| crystal | space group | case | method | remark | result |
|---|---|---|---|---|---|
| gas-phase dissociation TaCl4(NHtBu)⁺ → TaCl4⁺ + NHtBu | - | - | ωB97M-V//ωB97X-D3(BJ) | not checked against measurements; the ion is at best metastable | ΔE of dissociation at 0 K 1.96 eV |
| gas-phase dissociation Sn(OtBu)⁺ → Sn⁺ + OtBu | - | - | ωB97M-V//ωB97X-D3(BJ) | not checked against measurements | ΔE of dissociation at 0 K 4.02 eV |
| ZrO$_2$ (zirconia) | #29 | manganese at an interstitial site | HSE | a lower state may be missing; less sure for a partly filled d or f shell; the host's gap may be too narrow; this method missed its lab check | (4+/3+) CTL above the VBM 2.00 eV; (4+/3+) CTL below the CBM 3.53 eV; (3+/2+) CTL above the VBM 2.56 eV; (3+/2+) CTL below the CBM 2.97 eV; (2+/+) CTL above the VBM 3.79 eV; (2+/+) CTL below the CBM 1.73 eV |
| MoP (molybdenum phosphide) | #187 | freestanding NW (wire axis ∥ [0001], D = 1.18 nm), 24 atoms per repeat, as Mo12P12 | r²SCAN | not checked against measurements | energy per atom relative to the bulk crystal at 0 K 0.729 eV atom⁻¹; excess energy normalized by the nominal surface area at 0 K 2.38 J m⁻² |
| reaction Mo(CH2CHCH2)Cp(CO)2* → Mo(CH2CHCH)Cp(CO)2* + H* on Mo(110) precovered with 1.1 (Cp) per nm² | - | 1.75 nm² cell | RPBE//rev-vdW-DF2 | - | transition-state energy relative to the gas-phase reactant -1.51 eV; TS energy shift, covered minus clean surface, gas-referenced -0.04 eV |
| wurtzite AlN | P63mc | P on Al's site, charge -2, P relaxed off the site, no free-carrier scattering, averaged over directions | PBEsol (partly with r²SCAN force constants) + T-matrix and Boltzmann transport | the same calculation in r2SCAN missed its lab check on dopants that give free carriers; the defect's scattering is probably a little low | critical defect concentration for a 10% drop in κ$_L$ at 300 K 1.9e+18 cm⁻³; critical defect concentration for a 50% drop in κ$_L$ at 300 K 2.7e+19 cm⁻³ |
| a-GaZnO (Ga:Zn = 1:5) | - | O atom (bonded to 4 Zn; 2.85 Å from the defect) at interstitial H (charge +1; as a hydroxyl; nearest metals Ga at 2.3 Å, Zn at 2.6 Å, Ga at 2.7 Å, Zn at 2.9 Å and Zn at 3.1 Å) | LAK on r²SCAN geometries | such values missed their lab check; a learned potential made the glass; the sign means little, as η is near 1 | C_Q (e²qQ/h) of ¹⁷O 1.73 MHz |
| a-GaZnO (Ga:Zn = 5:1) | - | O atom (neighbours Ga at 1.86 Å (which has 4 O), Zn at 1.94 Å (4 O), Ga at 2.03 Å (4 O); 2.26 Å from the defect) at an O vacancy holding two H (charge +1; as one H on metal and a hydroxyl; the missing O was bonded to 3 Ga; nearest metals Ga at 1.8 Å, Ga at 1.9 Å, Ga at 2.3 Å, Zn at 2.8 Å and Ga at 3.0 Å) | LAK on r²SCAN geometries | not checked against measurements; a learned potential made the glass; this form is never the stable one in HSE06 | ¹⁷O a$_{iso}$ -88.0 MHz; smallest-magnitude ¹⁷O A-tensor principal component -75.0 MHz; intermediate-magnitude principal value of the ¹⁷O hyperfine tensor -75.0 MHz; largest-magnitude principal value of the ¹⁷O hyperfine tensor -114 MHz |
| the gas-phase dissociation BBr3(PMe3) → BBr3 + PMe3 | - | - | r²SCAN-D4//ωB97X-D3(BJ) | not checked against measurements | dissociation energy at 0 K 1.54 eV |
| LaF$_3$(0001) surface | - | reaction LaH2* + F* + H2(g) → LaH3* + HF(g) at a top La atom (originally bonded to 9 F), 1.33 nm² cell | RPBE//r²SCAN+rVV10 | not checked against measurements | reaction energy of the ligand uptake step 1.99 eV |
| amorphous oxide with a metal composition of In:Ga:Zn = 5:1:6 | - | In atom (bonded to 5 O; 3.10 Å from the defect) at interstitial H (charge -1; as a hydroxyl; nearest metals In at 2.6 Å, Zn at 2.6 Å, In at 2.7 Å, Zn at 2.7 Å and In at 2.8 Å) | r²SCAN | not checked against measurements; a learned potential made the glass; the structure isn't a minimum in HSE06; it may ionize in a larger cell; metals trap two of the electrons, and in HSE06 such forms are almost never as stable as charge +1; without the cell's charged background, about 0.2 eV higher per unit of positive charge; with the core hole its sign may differ | initial-state In 1s core-level shift (CLS) from the mean In binding energy in the defect-free film -0.05 eV; initial-state ΔBE(In 1s) vs. the same atom without the defect 0.13 eV |
| Si–Cl bond-breaking reaction of SiH(SiH$_3$)$_2$–Cl, a cluster model for Si following halogen-based etching, with HF$_2$⁻(aq) | - | 3 further explicit waters, etchant at 1 mol/L, associative path | ωB97M-V/SMD//B3LYP-D4 | this method missed its lab check | reactant-complex free energy at 25 °C, referenced to the free reactants 17.4 kJ mol⁻¹; Gibbs energy of the addition intermediate at 25 °C measured from the isolated reactants -9.0 kJ mol⁻¹; G$_{rel}$ of the product complex (25 °C, reference: infinitely separated reactants) -27.1 kJ mol⁻¹ |
| cubic Laves phase Au$_2$Bi | - | r2SCAN structure | r²SCAN + SOC | - | ρλ at constant λ 23.4 ×10⁻¹⁶ Ω m² |
| monoclinic hafnium oxide | - | copper at an interstitial site, net spin 1 μB at charge +2 and 0 μB at charge +1 | HSE | such energies were too low in their lab check | classical (Franck-Condon) emission energy for radiative electron capture at charge +2 1.81 eV; vertical photoionisation energy for electron release from charge state +1 5.19 eV |
| tin-doped Hf$_{0.5}$Zr$_{0.5}$O$_2$ in the polar Pca2_1 phase, Sn on 6.25% of cation sites | - | (001) film at 0% biaxial strain, one quasi-random Hf15Zr15Sn2O64 cell, single domain, axis 1 the long one and 3 along the polarization as counted from fluorite | r²SCAN+rVV10 | not checked against measurements | e33 -1.80 C/m²; e31 -2.19 C/m²; e32 -1.81 C/m²; e15 -0.34 C/m²; e24 0.58 C/m² |
| an O vacancy in a stack of amorphous HfO2 between Ru(0001) electrodes | - | 2.2 Å from the electrode's outer plane at interface 1, at a site bonded to 3 Hf + 1 Ru, 10.5×10¹³ per cm² | LAK | one site in one model; includes a wider rearrangement of the stack; only its sign was checked against measurements | change in electron barrier height, ΔΦ$_B$,n (positive = higher EWF) -0.22 eV |
| gas-phase reaction Be(OiPr)2 → BeH(OiPr) + Me2CO | - | - | ωB97M-V//PBE0-D3(BJ) | not checked against measurements | heat of reaction at 298 K (ΔH, negative if exothermic) 181.9 kJ mol⁻¹; reaction free energy at 298 K and 1 bar 131 kJ mol⁻¹; reaction free energy at 500 K and 1 bar 95 kJ mol⁻¹; reaction free energy at 700 K and 1 bar 59 kJ mol⁻¹ |
| the gas-phase reaction Al(CH3CH(CH2)CH3)2(CH3O) → Al(CH3CH(CH2)CH3)(CH3O)(CH3) + CH3CHCH2 | - | - | PBE0-D3(BJ) | the same calculation in ωB97M-V missed its lab check on main-group barriers | ΔH‡ at 298 K for one step 153.7 kJ mol⁻¹; entropy of activation at 298 K and 1 bar for a single step -8 J/(mol K) |
| rock-salt MgO with 2 Be for Mg in 16 formula units | - | one quasi-random cell, (111) film at +1% biaxial strain, space group P1, pseudocubic axes a ≤ b ≤ c | GGA-PBEsol | not checked against measurements; includes local shifts around the defects | mean polar off-centring of magnesium along the a axis 0.028 Å; avg. Mg polar shift ∥ b 0.028 Å; polar displacement parallel to c averaged over magnesium sites 0.014 Å; P$_{ionic}$ from formal oxidation states 20.0 μC/cm2 |
| TiO$_2$ in the anatase structure with Ti-site substitution of 3 Hf per 8 f.u. | - | one quasi-random cell, stress-free | HSE06 on r²SCAN+rVV10 geometries | the same calculation in r2SCAN+rVV10 missed its lab check; these methods wrongly put other TiO2 phases below rutile | energy relative to rutile -88.6 meV per formula unit |
| the reaction SiClF* → SiF* + Cl* on Si-terminated hexagonal MoSi2(10-11) | - | - | harmonic transition-state theory on RPBE//rev-vdW-DF2 | the surface itself rearranges | log10(k$_f$/s⁻¹) at 200 °C 6.8; log10(k$_f$/s⁻¹) at 300 °C 7.8; log10(k$_f$/s⁻¹) at 400 °C 8.5; log10 k$_b$ (s⁻¹ per site, unit coverages) at 300 °C 6.3 |
| gas-phase reaction NbFCl4 → NbCl4 + F | - | - | ωB97M-V//PBE0-D3(BJ) | not checked against measurements | bond dissociation enthalpy at 298 K 429.5 kJ mol⁻¹; reaction free energy at 298 K and 1 bar 386 kJ mol⁻¹; reaction free energy at 500 K and 1 bar 357 kJ mol⁻¹; reaction free energy at 700 K and 1 bar 328 kJ mol⁻¹ |
| amorphous InGaZnO$_4$ | - | O atom (neighbours Ga at 1.90 Å (which has 4 O), In at 2.11 Å (5 O), In at 2.13 Å (5 O); 2.66 Å from the defect) at an O vacancy holding one H (charge -1; as H on metal; the missing O was bonded to 1 In, 1 Ga and 1 Zn; nearest metals In at 1.8 Å, Zn at 1.9 Å, Ga at 2.1 Å, In at 2.7 Å and In at 3.5 Å) | LAK ΔSCF on r²SCAN geometries | not checked against measurements; a learned potential made the glass; it may ionize in a larger cell; metals trap two of the electrons, and in HSE06 such forms are almost never as stable as charge +1; without the cell's charged background, about 0.2 eV higher per unit of positive charge | ΔBE(O 1s) relative to the O mean in the defect-free film 0.16 eV |
| isolated neutral Mn–Pt atom pair | - | lowest electronic state found, relative to the separate atoms | scalar-relativistic Hartree-Fock | not checked against measurements; lacks spin-orbit coupling, which matters here | interatomic potential energy U(r) at r = 1.6 Å 11.97 eV; interatomic potential energy U(r) at r = 1.8 Å 4.781 eV; interatomic potential energy U(r) at r = 2 Å 1.492 eV |
| pristine Ru(0001) | - | reaction MoCl5 → MoCl4* + Cl* at a full inhibitor layer of 3-hexyne (bound by hexyne → C6H9* + ½ H2; 3.2 per nm²), less one molecule per cell,, 1.57 nm² cell | r²SCAN+rVV10 | not checked against measurements; an unconfirmed saddle | apparent activation energy relative to the separated reactants -2.25 eV; transition-state energy relative to the adsorbed state 0.53 eV; ΔE$_{TS}$ = E$_{TS}$(with inhibitor) − E$_{TS}$(without inhibitor), best site on each surface 3.57 eV |
| low quartz (silica) | - | selenium dopant on an oxygen site, in its lowest form at each charge | HSE | the supercell may bias an open shell's anisotropy; not checked against measurements | thermodynamic transition level ε(+1/0) relative to the valence band maximum at a hydrostatic volumetric strain of -1.5% 2.078 eV; thermodynamic transition level ε(+1/0) relative to the valence band maximum at a hydrostatic volumetric strain of +1.5% 2.008 eV; (+1/0) charge transition level above the VBM at -2% biaxial strain in the (001) plane 2.138 eV; (+1/0) charge transition level above the VBM at +2% biaxial strain in the (001) plane 1.932 eV; (+1/0) charge transition level above the VBM at -1% strain under uniaxial stress along [100], most favorable defect orientation 2.066 eV; (+1/0) charge transition level above the VBM at +1% strain under uniaxial stress along [100], most favorable defect orientation 2.011 eV |
| LaNiZn | #189 | r2SCAN structure | r²SCAN + Boltzmann transport with a constant mean free path | this method missed its lab check; the bands' parts of the mean Hall coefficient nearly cancel, so unequal scattering could change even its sign | 295 K ordinary Hall coeff. (low field, B along a, − for electrons, + for holes) -1.62 ×10⁻¹⁰ m³/C; normal Hall coefficient at 295 K in a weak magnetic field parallel to c (negative for n-type conduction) 2.29 ×10⁻¹⁰ m³/C; ordinary ⟨R$_H$⟩ (295 K, B → 0, orientation average) -0.316 ×10⁻¹⁰ m³/C |
| W at the coincidence-site interface joining Ru(0001) to TiN(001) | - | one solute atom per 1.01 nm², matched at 16:11 surface cells, rotated by 4.3°, TiN strained by 3.1% and -0.2% | RPBE | the same calculation in r2SCAN missed its lab check; an idealized interface, with no sites tried inside the TiN | effect of solute on work of separation, per solute atom, Rice-Wang (positive = cohesion-enhancing, negative = embrittling), TiN-side fracture surface carrying the solute 5.45 eV |
| B20 rhodium silicide | - | (111) top surface, current in that plane and perpendicular to [10-1], single crystal with fully diffuse surfaces | r²SCAN + a Boltzmann size-effect model | not checked against measurements; its bulk resistivity comes from a calculation that missed its lab check; leaves out conduction by topological surface states | thin-film resistivity at 295 K and 5 nm thickness 147 μΩ·cm; thin-film resistivity at 295 K and 10 nm thickness 107 μΩ·cm; thin-film resistivity at 295 K and 20 nm thickness 85.7 μΩ·cm |
| Ni$_2$Si (dinickel silicide) | #62 | off-center F on the Ni site, the 4c Ni site whose nearest neighbor is Si at 2.29 Å | r²SCAN | - | relaxation volume in a 192-site supercell 4.3 Å^3; distance from the point-defect atom to the closest silicon atom 1.69 Å; F defect-atom offset from the site center, Δr 0.70 Å; Bader charge of the F defect atom -0.93 e |
| tetragonal (P42/nmc) ZrO$_2$:Zn with Zn at a cation-site fraction of 3.12% and compensating V_O at an O-site fraction of 1.56% | - | stress-free, one quasi-random Zr31ZnO63 cell | LDA | the same calculation in r2SCAN+rVV10 missed its lab check | orientationally averaged static dielectric constant, clamped cell 38.9; smallest principal component of the clamped static dielectric tensor 21.2; intermediate principal static dielectric constant at constant strain 46.6; maximum principal static dielectric constant, strain-clamped 49.0 |
| ZrPtAl | #189 | r2SCAN structure | r²SCAN + Boltzmann transport with a constant mean free path | not checked against measurements | three-axis average of the transverse orbital MR at a field-mean free path product of 100 T nm 1.1 %; three-axis average of the transverse orbital MR at a field-mean free path product of 1000 T nm 31 %; longitudinal orbital MR ratio [ρ(B) − ρ(0)]/ρ(0) at Bℓ = 100 T nm, three-axis mean 0.40 %; longitudinal orbital MR ratio [ρ(B) − ρ(0)]/ρ(0) at Bℓ = 1000 T nm, three-axis mean 11 % |